Compound & Space group & Case & Functional & Remark & Result \\
\hline
Zr5Ag & P4/mmm & neutral H interstitial, 24-atom cell & optB86b-vdW & - & electronic DOS in a window of about ±0.4 eV centered on the Fermi energy 1.073 states/eV per atom \\
Ba2MnZn2As2O2 & I4/mmm & - & v2-sregTM & - & electronic DOS in a window of about ±0.4 eV centered on the Fermi energy 0.218 states/eV per atom; electron spin polarization in an energy window around EF -48.88 %; largest on-site spin moment 4.237 μB \\
PtIn6 & P4/mmm & neutral platinum vacancy (V_Pt), 28-atom host supercell & HSE06 & - & electronic DOS in a window of about ±0.4 eV centered on the Fermi energy 0.413 states/eV per atom \\
SrPb3V2O8 & Amm2 & - & r2SCAN-L & - & electronic DOS in a window of about ±0.4 eV centered on the Fermi energy 0.262 states/eV per atom; electron spin polarization in an energy window around EF 92.89 %; largest on-site spin moment 1.034 μB \\
Ti3TaC2N2 & R-3m & - & mBEEF & - & electronic DOS in a window of about ±0.4 eV centered on the Fermi energy 0.361 states/eV per atom \\
phi-AgIn2 & I4/mcm & substitutional iron on the silver site (Fe_Ag), 1/8 substitution & r2SCAN & - & electronic DOS in a window of about ±0.4 eV centered on the Fermi energy 0.403 states/eV per atom; electron spin polarization in an energy window around EF -9.85 %; net μ_spin per cell 2.751 μB; largest on-site spin moment 2.917 μB \\
Mg3Y3Ir2Zn & P31m & substitutional zirconium on the yttrium site (Zr_Y), 1/9 substitution & PBEsol & - & electronic DOS in a window of about ±0.4 eV centered on the Fermi energy 0.657 states/eV per atom \\
WTiMo2S8 & Imm2 & neutral sulfur antisite on the molybdenum site (S_Mo), 24-atom host supercell & r2SCAN+D3(BJ) & - & electronic DOS in a window of about ±0.4 eV centered on the Fermi energy 0.366 states/eV per atom \\
B-type europium sesquioxide & - & - & PBEsol & - & electronic DOS in a window of about ±0.4 eV centered on the Fermi energy 1.925 states/eV per atom; electron spin polarization in an energy window around EF 100 %; largest on-site spin moment 6.090 μB \\
V5RhSi2 & P-4m2 & substitutional ruthenium on the rhodium site (Ru_Rh), 1/4 substitution & HSE06 & - & electronic DOS in a window of about ±0.4 eV centered on the Fermi energy 0.456 states/eV per atom \\
Zr5Ga2Sb & Fmmm & - & HSE06 & - & electronic DOS in a window of about ±0.4 eV centered on the Fermi energy 0.823 states/eV per atom \\
TiTa6W & Pm-3 & - & r2SCAN & - & electronic DOS in a window of about ±0.4 eV centered on the Fermi energy 0.911 states/eV per atom \\
Pt9Cu2In & P4/mmm & neutral platinum vacancy (V_Pt) (site 1 of 4), 24-atom host supercell & vdW-DF3-opt1 & - & electronic DOS in a window of about ±0.4 eV centered on the Fermi energy 0.860 states/eV per atom \\
Sr2RuCoSi2 & P-4m2 & - & WC & - & electronic DOS in a window of about ±0.4 eV centered on the Fermi energy 0.585 states/eV per atom \\
Hf4Bi2AsP & P-3m1 & - & HSE06 & - & electronic DOS in a window of about ±0.4 eV centered on the Fermi energy 0.228 states/eV per atom \\
Y4Ir2Pd & C2/m & - & HSE06 & - & electronic DOS in a window of about ±0.4 eV centered on the Fermi energy 0.430 states/eV per atom \\
TiNi2Cu & P4/mmm & - & r2SCAN & - & electronic DOS in a window of about ±0.4 eV centered on the Fermi energy 0.467 states/eV per atom \\
La3CdO4 & Pm-3m & substitutional phosphorus on the oxygen site (P_O) (next to 6 La), x_P = 25% & r2SCAN-L & - & electronic DOS in a window of about ±0.4 eV centered on the Fermi energy 0.372 states/eV per atom \\
YPd5Ga & P4/mmm & - & HSE06 & - & electronic DOS in a window of about ±0.4 eV centered on the Fermi energy 0.238 states/eV per atom \\
LaRh6Sn4 & P-6m2 & In substituting for Sn (6-fold site), 25% In & r2SCAN-L & - & electronic DOS in a window of about ±0.4 eV centered on the Fermi energy 0.562 states/eV per atom \\
Sr3Pd2As3 & P21/m & neutral palladium vacancy (V_Pd), 32-atom host supercell & optB88-vdW & - & electronic DOS in a window of about ±0.4 eV centered on the Fermi energy 0.373 states/eV per atom \\
Nb3Si2 & P4/mbm & substitutional gallium on the niobium site (Ga_Nb) (4-fold site), 1/18 substitution & HSE03 & - & electronic DOS in a window of about ±0.4 eV centered on the Fermi energy 0.414 states/eV per atom \\
Zr2Ta2WC5 & C2/m & neutral H interstitial, 30-atom cell & PBEsol & doubtful: it relaxed to a cell whose proportions differ from the given one's by over 8% & electronic DOS in a window of about ±0.4 eV centered on the Fermi energy 0.270 states/eV per atom \\
MgTi4InN2 & P-6m2 & substitutional phosphorus on the nitrogen site (P_N), 1/8 substitution & HSE06 & - & electronic DOS in a window of about ±0.4 eV centered on the Fermi energy 0.387 states/eV per atom \\
Zr3Ti3Ge2Si & P31m & - & TM & - & electronic DOS in a window of about ±0.4 eV centered on the Fermi energy 0.700 states/eV per atom \\
ZrTi3Ge2 & I4mm & neutral nitrogen interstitial (N_i), 30-atom host supercell & vdW-DF3-opt1 & - & electronic DOS in a window of about ±0.4 eV centered on the Fermi energy 0.895 states/eV per atom \\
CsGaP & Immm & - & PBEsol & - & electronic DOS in a window of about ±0.4 eV centered on the Fermi energy 0.225 states/eV per atom \\
Ba9In4N & P-1 & substitutional zinc on the indium site (Zn_In), 1/8 substitution & PBEsol & - & electronic DOS in a window of about ±0.4 eV centered on the Fermi energy 0.979 states/eV per atom \\
LaPt6Ge3Si & P-6m2 & substitutional nickel on the platinum site (Ni_Pt) (11-fold site), 1/18 substitution & r2SCAN & - & electronic DOS in a window of about ±0.4 eV centered on the Fermi energy 0.386 states/eV per atom \\
Ti3TaC2 & P63/mmc & neutral tantalum antisite on the titanium site (Ta_Ti) (6-fold site), 48-atom host supercell & r2SCAN & - & electronic DOS in a window of about ±0.4 eV centered on the Fermi energy 0.580 states/eV per atom \\
YScPd2 & Fm-3m & - & r2SCAN+SOC & - & electronic DOS in a window of about ±0.4 eV centered on the Fermi energy 0.632 states/eV per atom \\
Ta5W2 & R-3m & - & PBEsol & - & electronic DOS in a window of about ±0.4 eV centered on the Fermi energy 0.955 states/eV per atom \\